Calculated properties

With LDA, we obtain for a (100)-oriented ZrPd2Cu surface in I4/mmm (7.9-Å-thick slab) (remark: doubtful: it includes the strain energy of another functional's geometry) a γ_surf of 2.3 J m-2. With PBEsol, we obtain for a (001)-oriented Ti8AlSb2 surface in C2/m (12.7-Å-thick slab) an electronic density of states near the Fermi level (within about 0.2 eV) of 1.258 states/eV per atom. With r²SCAN, we obtain for a Sb dopant on a Sn site (SbSn) (site 1 of 3) in Sr2MgGa3Sn4 in C222 (sublattice concentration 1/12) a substitution energy E_sub of 0.0 eV. With r2SCAN+rVV10, we obtain for a Cu dopant on a Ge site (CuGe) (site 2 of 3) in SnGe3Te4 in Pm (sublattice concentration 1/12) an a-axis lattice constant of 7.283 Å, a lattice parameter b of 4.223 Å, a c lattice constant of 7.767 Å, a doped-site bond distance d_avg, averaged over the 3 nearest neighbours of 2.538 Å and a change in cell volume per atom of -0.863 %.